[r2SCAN] monoclinic K₂Mg(SeO₄)₂·6H₂O (P2₁/c): electron effective mass for density of states calculations = 0.63 m_0, effective density of states for electrons at room temperature = 1.3e+19 per cm³, energy offset of the second conduction band from the first = 0.55 eV, hole density-of-states effective mass = 39 m_0, hole effective density of states (Nv) at room temperature = 6.2e+21 per cm³, VB1–VB2 splitting = 0.00 eV
[r2SCAN+rVV10] C24H28Nd2O26 (P-1): elastic stiffness C44 = 11.7 GPa, elastic stiffness C55 = 26.1 GPa, elastic stiffness C66 = 13.8 GPa, elastic stiffness C14 = 0.1 GPa, elastic stiffness C15 = 1.9 GPa, elastic stiffness C16 = -18.4 GPa
[r2SCAN+U] CuFeF6 (R-3): mean atomic volume = 11.9 A^3/atom
[r2SCAN] Na3DyY2S6 (C2/m): Dy 5d orbital occupancy per atom = 1.8, Y 4d orbital occupancy per atom = 1.7, S 3p orbital occupancy per atom = 4.9, occupied S 3p band center relative to the valence band maximum = -1.52 eV
[r2SCAN] cubic Ag4 Ba1 In1 (F-43m): electronic density of states at the Fermi level N(E_F) = 0.44 per eV per atom
[r2SCAN shifted to the HSE06 gap] K3Sr2OsO6 (C2/m): refractive index in the long-wavelength limit = 1.91, electronic contribution to the dielectric constant = 3.64, index of refraction n for 589 nm light = 1.97, long-wavelength refractive-index anisotropy = 0.043, Δn at 589 nm = 0.051, Abbe value = 16
[r2SCAN] YScS (Pmmn): R at λ = 450 nm = 42 %, R at λ = 550 nm = 48 %, R at λ = 633 nm = 53 %, R at λ = 650 nm = 54 %
[r2SCAN] monoclinic Al1 Mg1 Sr1 (C2/m): elastic stiffness C46 = 5.4 GPa
[r2SCAN] Sc10C3Sb4 (I4/mmm): lightness in the CIE L*a*b* color space = 62, CIELAB red-green coordinate a* = 0.00, yellowness (b*) = -7, metric chroma C*_ab = 7
[r2SCAN] orthorhombic B1 C2 V4 (Cmcm): average Bader volume of V = 8.8 Å³, average Bader volume of B = 12.5 Å³, average Bader volume of C = 10.4 Å³
[r2SCAN] monoclinic Ag2 Ni1 Pd8 (C2/m): magnetic moment = 0.29 Bohr magnetons per atom
[r2SCAN] rhombohedral As3 Cs1 O12 Sn2 (R-3c): As 4s orbital occupancy per atom = 0.5, occupied As 4s band center relative to the valence band maximum = -8.44 eV, As 4p orbital occupancy per atom = 1.2, occupied As 4p band center relative to the valence band maximum = -4.44 eV, O 2p orbital occupancy per atom = 5.0, occupied O 2p band center relative to the valence band maximum = -2.01 eV